{"compound": "AlB2", "space_group": "P6/mmm", "system": "-0.5% uniaxial strain along [0001]", "method": "rSCAN", "density of states within about 0.2 eV of the Fermi energy [states/eV per atom]": 0.114}
{"compound": "AlPdAu₆", "space_group": "#139", "system": "on the lattice of MgPdAu6", "method": "r2SCAN", "density of states within about 0.2 eV of the Fermi energy [states/eV per atom]": 0.280}
{"compound": "infinite-layer CaCuO₂", "system": "-1.6% biaxial strain in the (110) plane", "method": "WC", "density of states within about 0.2 eV of the Fermi energy [states/eV per atom]": 0.176, "⟨vF⟩ [10⁵ m/s]": 6.676, "strain energy [meV/atom]": 5.309, "average in-plane normal stress (+ tensile, − compressive) [GPa]": -4.673}
{"compound": "CsKTl₂Pb₂", "space_group": "#99", "method": "HISS", "remark": "doubtful", "density of states within about 0.2 eV of the Fermi energy [states/eV per atom]": 0.200}
{"compound": "Lu4CNO2", "space_group": "I4/mmm", "method": "optB88-vdW", "density of states within about 0.2 eV of the Fermi energy [states/eV per atom]": 0.165}
{"compound": "Co₃Ga₂Ge₂", "space_group": "#71", "method": "PBEsol", "density of states within about 0.2 eV of the Fermi energy [states/eV per atom]": 0.540, "Hill shear modulus [GPa]": 73.15, "isotropic Young's modulus in the Voigt–Reuss–Hill (VRH) scheme [GPa]": 190.6, "Hill-averaged Poisson ratio": 0.303, "longitudinal wave speed cL in a polycrystal [km/s]": 5.503, "transverse wave speed cT in a polycrystalline solid [km/s]": 2.927}
{"compound": "Zr₃CuZn₂", "space_group": "#123", "method": "r2SCAN", "density of states within about 0.2 eV of the Fermi energy [states/eV per atom]": 0.844, "Hill shear modulus [GPa]": 31.07, "isotropic Young's modulus in the Voigt–Reuss–Hill (VRH) scheme [GPa]": 85.58, "second-order elastic constant C11 [GPa]": 137.7, "second-order elastic constant C12 [GPa]": 101.4, "second-order elastic constant C13 [GPa]": 108.3}
{"compound": "Pd", "space_group": "Fm-3m", "system": "+1.2% uniaxial strain along [110]", "method": "LDA", "density of states within about 0.2 eV of the Fermi energy [states/eV per atom]": 2.143, "⟨vF⟩ [10⁵ m/s]": 3.006, "unscreened plasma energy averaged over polarisation directions [eV]": 7.664, "orientationally averaged ρλ figure of merit [10⁻¹⁶ Ω m²]": 3.952, "strain energy [meV/atom]": 1.036, "stress along the uniaxial loading direction (positive for tension) [GPa]": 1.774, "experiment": "unstrained Pd (Fm-3m): plasma energy 5.5 eV"}
{"compound": "corundum V2O3", "space_group": "R-3c", "system": "-3% biaxial strain in the (10-10) plane, other dimensions held", "method": "MGGAC", "density of states within about 0.2 eV of the Fermi energy [states/eV per atom]": 0.467, "spin polarization ratio near the Fermi energy [%]": 33.55, "highest spin magnetic moment among all atomic sites [μ_B]": 1.252, "experiment": "unstrained V2O3 (R-3c): ordered moment 1.2 μB (for V)"}
{"compound": "Ca4GeAs", "space_group": "P4/mmm", "method": "HISS", "density of states within about 0.2 eV of the Fermi energy [states/eV per atom]": 0.357}
{"compound": "Ca₄Pd₄MgZn", "space_group": "#12", "method": "LDA", "density of states within about 0.2 eV of the Fermi energy [states/eV per atom]": 0.404}
{"compound": "Ti3S2Te4", "space_group": "P3m1", "system": "at 6 GPa", "method": "rVV10", "remark": "doubtful: the average over energy may be far from the value at the Fermi level itself, and can even change the other way", "density of states within about 0.2 eV of the Fermi energy [states/eV per atom]": 0.479}
{"compound": "Zr₃NiO", "space_group": "#63", "system": "+0.75% biaxial strain in the (010) plane", "method": "r2SCAN+rVV10", "density of states within about 0.2 eV of the Fermi energy [states/eV per atom]": 0.653, "strain energy [meV/atom]": 1.715, "average in-plane normal stress (+ tensile, − compressive) [GPa]": 2.228}
{"compound": "Co₃Cu", "space_group": "#123", "method": "HSE06", "remark": "doubtful: the run may have ended in a false, metastable or unconverged electronic or spin state", "density of states within about 0.2 eV of the Fermi energy [states/eV per atom]": 0.357, "spin polarization ratio near the Fermi energy [%]": -34.46, "highest spin magnetic moment among all atomic sites [μ_B]": 2.055}
{"compound": "HfPt₂Ga", "space_group": "#194", "system": "on the lattice of TiPt2Ga", "method": "r2SCAN", "density of states within about 0.2 eV of the Fermi energy [states/eV per atom]": 0.378}
{"compound": "La2PtCuC", "space_group": "P4/mmm", "system": "on the lattice of La2CoCuC", "method": "PBEsol", "density of states within about 0.2 eV of the Fermi energy [states/eV per atom]": 0.713, "unscreened plasma energy averaged over polarisation directions [eV]": 4.662, "Drude ħω_p (ab-plane component) [eV]": 4.023, "Drude plasma frequency for light polarized along c [eV]": 5.730, "orientationally averaged ρλ figure of merit [10⁻¹⁶ Ω m²]": 11.16, "basal-plane resistivity scaling figure of merit (ρ0λ) [10⁻¹⁶ Ω m²]": 14.29}
{"compound": "SnSiGe2", "space_group": "Pm", "system": "-1% uniaxial strain along [010]", "method": "r2SCAN", "density of states within about 0.2 eV of the Fermi energy [states/eV per atom]": 0.018, "strain energy [meV/atom]": 0.901, "stress along the uniaxial loading direction (positive for tension) [GPa]": -1.163}
{"compound": "TaRuFe4", "space_group": "F-43m", "method": "WC", "density of states within about 0.2 eV of the Fermi energy [states/eV per atom]": 1.298, "spin polarization ratio near the Fermi energy [%]": -23.41, "highest spin magnetic moment among all atomic sites [μ_B]": 1.997}
{"compound": "Ge₃Si₂C", "space_group": "#156", "system": "+1% biaxial strain in the (10-10) plane, other dimensions held", "method": "HSE06", "density of states within about 0.2 eV of the Fermi energy [states/eV per atom]": 0.042, "strain energy [meV/atom]": 2.783, "average in-plane normal stress (+ tensile, − compressive) [GPa]": 2.415}
{"compound": "Sc2RuPt", "space_group": "P4/mmm", "method": "SOGGA", "density of states within about 0.2 eV of the Fermi energy [states/eV per atom]": 0.251}
{"compound": "Ge₄PbC₃", "space_group": "#156", "system": "on the lattice of Ge4SnC3", "method": "HSE06", "remark": "doubtful", "density of states within about 0.2 eV of the Fermi energy [states/eV per atom]": 0.091}
{"compound": "Ca₂ZnNSb", "space_group": "#123", "method": "WC", "density of states within about 0.2 eV of the Fermi energy [states/eV per atom]": 0.115}
{"compound": "Au₂Sn", "space_group": "#139", "method": "PBEsol", "density of states within about 0.2 eV of the Fermi energy [states/eV per atom]": 0.285, "unscreened plasma energy averaged over polarisation directions [eV]": 7.289, "Drude ħω_p (ab-plane component) [eV]": 7.845, "Drude plasma frequency for light polarized along c [eV]": 6.025, "orientationally averaged ρλ figure of merit [10⁻¹⁶ Ω m²]": 11.76, "basal-plane resistivity scaling figure of merit (ρ0λ) [10⁻¹⁶ Ω m²]": 10.23}
{"compound": "SnSe (stannous selenide)", "space_group": "#156", "system": "+2.4% biaxial strain in the (0001) plane", "method": "LDA", "remark": "doubtful: it relaxed to a cell whose proportions differ from the given one's by over 8%", "density of states within about 0.2 eV of the Fermi energy [states/eV per atom]": 0.164, "⟨vF⟩ [10⁵ m/s]": 6.045, "strain energy [meV/atom]": 5.185, "average in-plane normal stress (+ tensile, − compressive) [GPa]": 1.251}